{"formula": "LaCu2F6", "sg": "C2/m", "case": "(110) face, slab thickness = 11.1 Å", "xc": "r2SCAN+D4", "γ_surf [J/m²]": 0.42}
{"formula": "MgCd6ZnSe8", "sg": "P-42m", "case": "antimony at the selenium position (next to 3 Cd and 1 Mg), 1 of 16 replaced", "xc": "LDA", "remark": "doubtful", "total spin moment per cell [Bohr magnetons]": 0.327, "maximum site-projected spin moment [Bohr magnetons]": 0.181}
{"formula": "BaCN2", "sg": "R-3c", "case": "Pb substituting for Ba, 1 in 12", "xc": "GGA-PBEsol", "substitutional energy [eV]": 3.85}
{"formula": "GaB4As4Sb", "sg": "I-4", "xc": "r²SCAN", "effective mass of electrons [m_0]": 0.30}
{"formula": "CsRbLi2Se2", "sg": "P4mm", "case": "neutral selenium vacancy defect (site 2 of 2), periodic cell with 48 atoms", "xc": "DD-RSH-CAM+SOC", "calculated largest energy gap near the Fermi level [eV]": 2.251, "calculated energy gap between occupied and unoccupied states [eV]": 1.835}
{"formula": "MoNi9Ga2", "sg": "P4/mmm", "case": "neutral molybdenum vacancy defect, 48-atom supercell, elemental reference states", "xc": "r2SCAN+rVV10", "E_f [eV]": 1.69}
{"formula": "YScN2", "sg": "Pmm2", "case": "carbon at the nitrogen position (site 6 of 8), 1 of 16 replaced", "xc": "GGA-PBEsol", "remark": "doubtful", "total spin moment per cell [Bohr magnetons]": 0.376, "maximum site-projected spin moment [Bohr magnetons]": 0.149}
{"formula": "Na2HOBr", "sg": "P21/m", "case": "(010) face, slab thickness = 5.6 Å", "xc": "r²SCAN", "E_vac − E_CBM [eV]": 1.61}